Calculated properties

When Ga4V2Y (space group I4/mmm) is calculated with DFT (r2SCAN), the modulus of rigidity (G) is 71.5 GPa, the elastic modulus is 174 GPa, the Poisson's ratio (μ) is 0.21, the mass per unit volume is 6.72 g/cm^3, the incompressibility K is 101 GPa and the A^U is 0.25.

We ran r²SCAN+rVV10 on Cs3HSe (space group Pmmn) and found that its n-type DOS effective mass is 1.5 m₀, its NC (300 K) is 4.6e+19 cm^-3, its gap to the next-higher conduction band is 0.42 eV, its hole eff. mass is 5.0 m₀, its density of states effective mass of holes is 8.2 m₀ and its effective density of states in the valence band at 300 K is 5.9e+20 cm^-3.

When PuCoF6 (space group R-3) is calculated with r²SCAN+U, the saturation magnetization is 0.095 T.

We ran DFT (r2SCAN) on Sn3Zn2Sr2 (space group Cmcm) and found that its DOS at the Fermi level is 0.27 per eV per atom.